Formula; Symmetry; expt.; Theory; Enthalpy of formation [eV atom⁻¹]
Ca(VO)2(PO4)2; Fdd2; -; r2SCAN+U; -2.73
AgInGeSe4; I-4; -; r2SCAN+rVV10; -0.43
MgGaON; Pca21; -; DFT-r2SCAN; -1.68
Cu(AsF6)F; Imma; -; DFT-r2SCAN; -2.13
ZnInGaSe2S2; C2; -; DFT-r2SCAN; -0.81
CuFeP2O7; P1; -; r2SCAN+U; -2.05
Sc3As2Se; Immm; -; DFT-r2SCAN; -1.73
Sb3Te2S; P-3m1; -; r2SCAN+rVV10; -0.15
NaCaVO4; Cmcm; -; DFT-r2SCAN; -2.84
BaGe6N8; Imm2; -; DFT-r2SCAN; -0.36
BaAg2Te2; Pnma; -; r2SCAN+rVV10; -0.92
Y2ZnO4; C2/m; -; DFT-r2SCAN; -3.17
La4N2S3; Pnnm; -; DFT-r2SCAN; -2.21
MgMnTe2; P-4m2; -; r2SCAN+rVV10; -0.78
BaInAlF6; P3m1; -; DFT-r2SCAN; -3.53
Rb2PtSe2; Immm; -; r2SCAN+rVV10; -1.06
LaCr3(BO3)4; R32; -; r2SCAN+U; -2.76
Cu2SO4; Fddd; formation enthalpy -179.6 kcal/mol (298 K); r2SCAN+rVV10; -1.00
Sr2NdTaO6; P21/c; -; DFT-r2SCAN; -3.37
BaAu2SnSeS3; P1; -; r2SCAN+rVV10; -0.85
AuGaO2; P63/mmc; -; DFT-r2SCAN; -1.33
AgIn5Se8; P-42m; -; r2SCAN+rVV10; -0.62
fluorite CdF2; -; formation enthalpy -700.4 kJ/mol (C1 (fluorite), 298.15 K); DFT-r2SCAN; -2.50
TlBF4; Pnma; -; DFT-r2SCAN; -2.83